Simulation summary

r2SCAN run on Y3Ni6Ga2 [Im-3m], (211) surface, ending in 2 Y over 2 Ni (out of 3 Ni) and 2 Ga and, on the other side, ending in Y over Ni (out of 3 Ni) and Ni6Ga2 finished: mean surface energy = 1.71 J/m², mean tensile surface stress averaged over directions = 0.8 N/m
r²SCAN+rVV10 run on orthorhombic Ag2CdSnSe2S2 [No. 42], (1 1 2) slab, terminated by Ag2CdSnSe2S2 over Ag2CdSnSe2S2 finished: mean surface energy = 0.53 J/m², mean tensile surface stress averaged over directions = 0.5 N/m
r2SCAN run on half-Heusler ZrCoBi, (1 1 1) slab, terminated by Bi over Co and, on the other side, terminated by Zr over Co finished: mean surface energy = 1.69 J/m², mean tensile surface stress averaged over directions = 1.8 N/m
r2SCAN run on hexagonal ZrMoP [No. 189], (11-20) slab, terminated by Mo over 2 Zr and, on the other side, terminated by 2 Mo over 3 P finished: mean surface energy = 2.51 J/m², mean tensile surface stress averaged over directions = 1.7 N/m
r2SCAN run on tetragonal SrPdGe2Si [No. 107], (1 0 1) slab, terminated by Ge over Pd and, on the other side, terminated by Sr over Ge finished: mean surface energy = 0.96 J/m², mean tensile surface stress averaged over directions = 1.2 N/m
r2SCAN run on HfTeO5 [C2/c], (110) surface, ending in O over O and 2 Te and, on the other side, ending in O over O, O and Hf finished: mean surface energy = 1.32 J/m², filled surface states above valence top = 0.86 eV, mean tensile surface stress averaged over directions = 0.9 N/m
r²SCAN+rVV10 run on rhombohedral HgP2 [No. 160], (0001) slab, terminated by Hg over P and, on the other side, terminated by P over P and Hg finished: mean surface energy = 0.24 J/m², cleavage energy = 29.9 meV/Å², filled surface states above valence top = 0.59 eV, mean tensile surface stress averaged over directions = 0.0 N/m
r2SCAN run on hexagonal Ta5S8 [No. 194], (10-11) slab, terminated by 2 S over 4 Ta and, on the other side, terminated by 2 S over Ta, 2 S, 2 S and 4 Ta finished: mean surface energy = 1.30 J/m², mean tensile surface stress averaged over directions = 0.9 N/m
r2SCAN run on rhombohedral Zr3Pd4 [No. 148], (10-11) slab, terminated by Zr over Pd finished: mean surface energy = 1.81 J/m², mean tensile surface stress averaged over directions = 1.7 N/m
r2SCAN run on cubic RhBe [No. 221], (1 0 0) slab, terminated by Be over Rh and, on the other side, terminated by Rh over Be finished: mean surface energy = 2.43 J/m², mean tensile surface stress averaged over directions = 0.3 N/m
r2SCAN run on cubic FePd7 [No. 225], (1 1 0) slab, terminated by FePd3 over 4 Pd and, on the other side, terminated by 4 Pd over FePd3 finished: mean surface energy = 1.77 J/m², mean tensile surface stress averaged over directions = 1.2 N/m
r2SCAN run on cubic Ca2Ir2O7 [No. 227], (1 1 1) slab, terminated by 3 O over O and, on the other side, terminated by 3 O over CaIr3 finished: mean surface energy = 1.29 J/m², mean tensile surface stress averaged over directions = 0.5 N/m
r2SCAN run on tetragonal Ca2Pt4Ge3Si [No. 115], (1 0 0) slab, terminated by CaPt2GeSi over CaPt2Ge2 and, on the other side, terminated by CaPt2Ge2 over CaPt2GeSi finished: mean surface energy = 0.98 J/m², mean tensile surface stress averaged over directions = 1.6 N/m
r2SCAN run on ε-NiIn, (0001) slab, terminated by Ni3In over 2 In and, on the other side, terminated by 2 In over Ni3In finished: mean surface energy = 1.24 J/m², mean tensile surface stress averaged over directions = 1.9 N/m
r2SCAN run on hexagonal MnCu4In [No. 186], (10-11) slab, terminated by Mn over 2 Cu and, on the other side, terminated by MnCu over Cu finished: mean surface energy = 1.53 J/m², mean tensile surface stress averaged over directions = 0.7 N/m
r2SCAN run on tetragonal Ba7SrTi8O24 [No. 107], (1 1 0) slab, terminated by a half layer of O over Ba3SrTi4O4 and, on the other side, terminated by a half layer of O over Ba4Ti4O4 finished: mean surface energy = 1.19 J/m², filled surface states above valence top = 0.17 eV, mean tensile surface stress averaged over directions = 0.0 N/m